Ir2LaBa3O9 (No. 194)
functional: HSE06
max abs(m) in Ir atomic spheres: 0.59 μ_B

Zn15Au2Sc2 (No. 166), recoil-free γ-ray resonance absorption by gold-197
functional: r²SCAN
quadrupole splitting (QS) at the Au site: 0.29 mm/s
EFG V_zz (Au): 2.76 ×10²¹ V/m²
Au quadrupolar asymmetry parameter η_Q: 0.00

IrRh2Y3 (No. 164)
functional: r²SCAN
EFG V_zz (Ir): 0.44 ×10²¹ V/m²
Ir quadrupolar asymmetry parameter η_Q: 0.00
absolute value of the nuclear quadrupole coupling constant of iridium: 8.70 MHz
position of the highest-frequency peak in the iridium NQR spectrum: 4.35 MHz

AuCs2F (No. 62), recoil-free γ-ray resonance absorption by gold-197
functional: r²SCAN+rVV10
quadrupole splitting (QS) at the Au site: -0.29 mm/s
EFG V_zz (Au): -2.65 ×10²¹ V/m²
Au quadrupolar asymmetry parameter η_Q: 0.49

Ir2LaB2N (No. 139)
functional: r²SCAN
absolute value of the nuclear quadrupole coupling constant of iridium: 1049 MHz
position of the highest-frequency peak in the iridium NQR spectrum: 524 MHz
EFG V_zz (B): -0.64 ×10²¹ V/m²
absolute value of the nuclear quadrupole coupling constant of boron: 0.632 MHz
position of the highest-frequency peak in the boron NQR spectrum: 0.316 MHz

InAuHf4C2 (No. 187)
functional: r²SCAN
EFG V_zz (C): 0.18 ×10²¹ V/m²

columbite-type V2ZnO6, Cl incorporated on the O sublattice, defect on 8d at 0.08, 0.12, 0.6, under the growth conditions where it forms most easily
functional: r²SCAN with HSE06 band edges
remark: further charges may be stable
defect formation energy with E_F halfway between the VBM and CBM: 1.29 eV

Sb2S3 (No. 12), Mn incorporated on the Sb sublattice, 4i, frac. coords. 0.13 0 0.49, growth conditions minimizing the defect's E_form
functional: r²SCAN+rVV10 with HSE06 band edges
remark: further charges may be stable
defect formation energy with E_F halfway between the VBM and CBM: 0.71 eV

SnAu2As (No. 166), recoil-free γ-ray resonance absorption by gold-197
functional: r²SCAN
quadrupole splitting (QS) at the Au site: 0.08 mm/s
EFG V_zz (Au): 0.73 ×10²¹ V/m²
Au quadrupolar asymmetry parameter η_Q: 0.00

ScMn2Ge2 (I4/mmm)
functional: r²SCAN with spin–orbit coupling
orbital moment per Sc atom for M ∥ [0 1 −0.88]: -0.002 μ_B
orbital moment per Mn atom for M ∥ [0 1 −0.88]: 0.013 μ_B
local orbital moment on Sc for spin quantisation along the a axis: -0.002 μ_B
local orbital moment on Mn for spin quantisation along the a axis: 0.014 μ_B

Mn3SiS2F6 (No. 5)
functional: r²SCAN+U shifted to the HSE06 gap
calculated absorption onset relative to the band gap: 0.28 eV

PdNi2Ca (No. 166)
functional: r²SCAN with spin–orbit coupling
local orbital moment on Ni for spin quantisation along the a axis: 0.053 μ_B